First-principles data

| compound | case | theory | remark | Hf 4f7/2 binding energy (referenced to the vacuum level of the adsorbate-free surface, calibrated to one measured line) [eV] |
|---|---|---|---|---|
| monoclinic HfO₂(1̄11) hydroxylated to 2.3 bridged and 2.3 terminal OH groups/nm² | surface Hf atom (bonded to 6 O, and to O of the adsorbate; 1.8 Å below the adsorbate-free surface's top heavy atom) beside intact adsorbed CO2, coverage 0.76 per nm² | PBEsol ΔSCF on r2SCAN+rVV10 geometries | its lab check passed, but had no case like this; its calibration, in a metal, may not carry over; at best metastable, as a reacted form is lower; less sure for a transition metal in a compound | 21.17 |